First-principles data

InAgSeS in I2_12_12_1 by an optimally tuned hybrid with spin-orbit coupling → theoretical energy gap 1.54 eV
Ga7CoSi8O28 in P1 by DFT-HSE06 → theoretical energy gap 3.58 eV
Ga3ZnBa in I4mm by DFT-r2SCAN → theoretical energy gap 0.00 eV
DyNi47Cu16 in I4/mmm by DFT-r2SCAN (remark: 4f levels left out) → theoretical energy gap 0.00 eV
barium pentatitanate in P2_1/c by DFT-HSE06 → theoretical energy gap 4.29 eV
InAlO3 in C2/m by DFT-HSE06 → theoretical energy gap 4.31 eV
SnCdCu2Te4 in I-42m by DFT-HSE06 → theoretical energy gap 0.74 eV
Pt2LuSi in Pnma by DFT-r2SCAN → theoretical energy gap 0.00 eV